crystal; case; method; remark; quadrupole coupling C_Q of ¹⁷O [MHz]
amorphous InGaZnO4 with a low mass density of 5.53 g cm⁻³; O atom (bonded to 1 Ga and 3 Zn at 1.89 to 2.20 Å), pristine, quenched model 3; HSE06 on r²SCAN geometries; "such values missed their lab check; a learned potential made the glass"; -1.79